Simulation summary

amorphous InGaZnO₄, O atom (bonded to 2 In, 1 Ga and 1 Zn at 1.86 to 2.33 Å), defect-free quenched configuration #2; r²SCAN with semicore states (remark: such values missed their lab check; a learned potential made the glass); ¹⁷O QCC (C_Q): 1.76 MHz